Calculated properties

Crystal  Symmetry  Method  Elastic constant C11 [GPa]  Elastic constant C12 [GPa]  Elastic constant C13 [GPa]  Elastic constant C33 [GPa]  Elastic constant C44 [GPa]
Ag2InGaSe4  I-4  DFT-PBEsol  46.01  39.50  9.41  20.62  -0.27